Calculated properties

crystal  symmetry  case  functional  result  experimental value
Pt4Cu  I4/mmm, no. 139  -  EAM (force field)  bulk modulus K 244 GPa  -
Ge2STeSe2  Cm, no. 8  -  HSE06+D3(BJ)  calculated E_gap 1.2 eV  -
TlHSe  I4mm, no. 107  fixed CsHSe cell  rev-vdW-DF2  calculated smallest valence-to-conduction band gap at the same k-point 1.648 eV  -
MgZr2Au3  P4/mmm, no. 123  -  PBEsol  D(E) averaged from about 0.2 eV below to about 0.2 eV above E_F 0.684 states/eV per atom; orientationally averaged unscreened plasma frequency 6.158 eV; intraband plasma energy for polarisation parallel to the basal plane 6.913 eV; product of resistivity and electron mean free path, averaged over directions 8.477 10⁻¹⁶ Ω m²; ρ_0λ within the basal plane 6.665 10⁻¹⁶ Ω m²; ρλ along the c-axis 18.57 10⁻¹⁶ Ω m²  -
Hf2Si2SeS  P4mm  -  PET-OMAD-S (machine-learned potential)  enthalpy of formation -1.2 eV atom⁻¹  -
Co2AuSn2  P3m1  at 3 GPa  r2SCAN+SOC  net magnetization 0.4 μB per atom  -
metacinnabar (mercury sulfide)  -  -  rev-vdW-DF2  enthalpy of formation -0.2 eV atom⁻¹  formation enthalpy -53.6 kJ/mol, or -0.278 eV/atom (metacinnabar, 298.15 K)
Pd6AgAu3Sn2  Cm, no. 8  -  r2SCAN  crystal density 13.14 g/cm3; mean NN distance 2.778 Å; a-axis lattice constant 8.478 Å; b 7.616 Å; c lattice constant 6.514 Å; β (conventional cell) 108.9 deg  -